Calculated properties

Within r2SCAN meta-GGA, Al replacing Si at the coincidence-lattice interface between Si-terminated CoSi<sub>2</sub>(111) and N-terminated TaN(0001) in the WC structure (one solute atom per 0.86 nm², matched at 7:12 surface cells, rotated by 10.9°, TaN strained by -2.2% and -2.2%) (remark: not checked against measurements; an idealized interface, with no sites tried inside the TaN; a lower structure may exist; the clean interface may be only metastable) is found to have an E<sub>seg</sub> at the most stable segregation site, relative to a substitutional site in bulk CoSi<sub>2</sub> (negative if bound) of -0.88 eV.
Within r2SCAN meta-GGA, the Ni_Si substitution at the CSL Σ5 (310)[001] symmetric tilt boundary in CaF2-structured CoSi<sub>2</sub> (substituting for Si 1.1 Å from the boundary plane, one solute atom per 0.89 nm²) (remark: not checked against measurements) is found to have an impurity segregation energy with respect to a substitutional lattice site in bulk CoSi<sub>2</sub> (negative if bound) of -0.58 eV.